rev-vdW-DF2 gives PdSeO3 (P21/m) a bulk modulus B of 29 GPa.
r2SCAN predicts that Mn5Ge (Cmmm) (remark: doubtful) has a calculated band gap of 0.00 eV.
r2SCAN gives Nb substituting for Mo in MoCu (P4/mmm) (1 in 16) a cell length a of 2.567 Å, a cell length c of 4.136 Å, a mean dopant-site bond length (CN = 12) of 2.711 Å and a lattice volume change on a per-atom basis of 0.532 %.
r2SCAN predicts that CdInPSe (R3m) has an atomic volume of 27.1 A^3/atom.
HSE06 predicts that the (001) surface of Hf2TaGe6 (C222) (slab thickness = 13.8 Å) has a calculated band gap of 0.00 eV.
HSE06 gives a Te dopant on a Se site (site 1 of 6) in Cd4GeSe6 (Cc) (substitution level 1/24) a calculated widest band gap in the vicinity of the Fermi level of 1.601 eV and a calculated ε(lowest unoccupied) − ε(highest occupied) of 1.601 eV. Experimentally, undoped Cd4GeSe6 (Cc) has a band gap of 1.77 eV (single crystal, direct, photocurrent quantum yield spectra).
r2SCAN gives Fe2Ir (C2/m) a magnetic moment per atom of 2.16 Bohr magnetons per atom.
PBEsol predicts that a neutral Sc vacancy (next to 2 P, 1 S and 3 Sb) in Sc4Sb2PS (P2/m) (32-atom cell, from the pure elements) has a defect formation energy of 3.42 eV.
SevenNet-l3i5 (machine-learned potential) gives Sr2CaNi9 (R3m) a G_VRH of 42.10 GPa, a modulus of elasticity (Hill average) of 110.2 GPa, a Γ-point frequency of the computational cell's topmost phonon branch of 260.1 1/cm, a ΔH_mix relative to CaNi3 (R-3m) and SrNi3 (R-3m) of -3.860 meV per atom, a Hill-averaged Poisson ratio of 0.309 and a longitudinal sound speed in the polycrystalline material of 4.751 km s⁻¹.
r2SCAN predicts that a neutral vacancy on the Sb sublattice (site 1 of 2) in BaSb (P-62m) (supercell of 36 atoms) has a largest atomic shift in the host crystal of 0.608 Å.
HSE06 gives the (10-10) surface of Ba2Sr7 (P-3m1) (11.6 Å film) a calculated band gap of 0.00 eV.
PET-OMat-S (machine-learned potential) gives a Pb dopant on a Tl site (site 2 of 2) in AuTlSb (Pna2_1) (substitution level 1/8) a substitution energy E_sub of 0.16 eV.
PBEsol predicts that AgCu3Au4Sn4 (C2/m) has a heat of formation of -0.11 eV atom⁻¹.
r2SCAN predicts that neutral Fe on the Al site in FeAlSi (I4mm) (pure-element reservoirs, 27-atom supercell) has a defect formation energy of 0.49 eV.
r2SCAN+SOC predicts that the (100) surface of Ti5WZn2 (I4/mmm) (4.5 Å film) (remark: doubtful: it includes the strain energy of another functional's geometry) has a surface energy γ of 2.05 J/m^2.
PBEsol predicts that MoAl2 (Cmcm) has a θ_D from elastic constants of 577.9 K.